First-principles data

When the Ta_Al-O_i pair in Al [Fm-3m] (periodic simulation cell of 108 sites) is calculated with RPBE on rescaled r2SCAN geometries (remark: not checked against measurements; takes r2SCAN's k-mesh correction, which is too large for this functional; the interaction reaches far, so further shells and periodic images may matter; only an order of magnitude, with no vibrational entropy), the base-10 logarithm of the mass-action constant for pair formation at 100 °C (dilute solution, concentrations per host atom) is 2.6 and the base-10 logarithm of the mass-action constant for pair formation at 400 °C (dilute solution, concentrations per host atom) is 1.9.
When the Cr interstitial in beta-Si₃N₄ is calculated with DD-RSH-CAM (remark: a lower state may be missing; less sure for a partly filled d or f shell; the carriers may be the host's own; a charge may not be stable; this method missed its lab check), the (−/4−) defect level above the top of the valence band is 6.23 eV and the (−/4−) defect level below the bottom of the conduction band is 0.66 eV.
When a Si atom (bonded to 4 O at 1.60 to 1.62 Å; 4.6 Å into the amorphous SiO2 from the electrode's outer plane) in a stack of amorphous SiO₂ layer between (110)-oriented tungsten electrodes with an additional 1.8 oxygen atoms per square nanometre is calculated with LAK ΔSCF on r2SCAN geometries (remark: atoms' shifts narrowly missed their lab check; one small model of the interface; the stack has a lower, rebuilt form; the oxide's binding energies are probably too high), the Si 2p CEBE (zero at EF, scale calibrated to one measured line) is 103.59 eV.
When a Zr-on-Al substitution in AlAs ([defect] = 1×10²⁰ cm⁻³, q = +1, ignoring scattering from mobile carriers) is calculated with r2SCAN + T-matrix and Boltzmann transport (remark: this method missed its lab check on dopants that give free carriers; the defect's scattering is probably a little low), the phonon thermal conductivity at room temperature with defect-induced force-constant changes but no mass difference is 39.4 W/(m K).
We ran RPBE ΔSCF on r2SCAN+rVV10 geometries on a Cl atom (bonded to Zr, and to Al of the surface; one of 4 alike) of intact adsorbed ZrCl4 on pristine NiAl(110) (θ = 1.08 nm⁻²) (remark: not checked against measurements) and found that its Cl 2p3/2 XPS chemical shift referenced to Cl bonded to Zr in the free ZrCl₄ molecule after addition of the adsorbate-free surface's work function is -2.53 eV.
When a free-standing (101) film of 8 cation layers cut from polar orthorhombic (Pca21) HfO2 (polar axis c, with 1 × (Cl⁻ added on the positive face and H⁺ added on the negative face) per 36 Å² cell) is calculated with HSE06 on r2SCAN+rVV10 geometries (remark: not checked against measurements), the surface energy γ (mean of both faces, relative to the crystal and free HCl at 0 K) is 1.14 J/m², the energy with respect to the bulk monoclinic (P21/c) phase and isolated HCl at 0 K is 396.9 meV per cation, the E(parent bulk) − E(monoclinic P21/c bulk) is 72.4 meV per cation and the reaction energy relative to the bare film per pair of charges added to the surfaces, with uptake of HCl (negative if favorable) is -3.545 eV.
We ran RPBE//r2SCAN+rVV10 on the reaction Sn (adatom) + Ga (top layer) → Sn (top layer) + Ga (adatom) (an adatom's exchange into the top layer) on clean GaAs(110) (1.35 nm² cell) (remark: not checked against measurements) and found that its forward reaction barrier, Ea,fwd is 0.95 eV and its backward reaction barrier is 1.12 eV.
When an O atom (bonded to 3 In and 1 Zn at 1.97 to 2.28 Å) in amorphous In-Ga-Zn oxide (In:Ga:Zn = 4:1:1) (defect-free, quenched sample 4) is calculated with r2SCAN (remark: such values missed their lab check; a learned potential made the glass), the nuclear quadrupole coupling constant C_Q of ¹⁷O is 1.48 MHz and the quadrupole asymmetry parameter η is 0.75.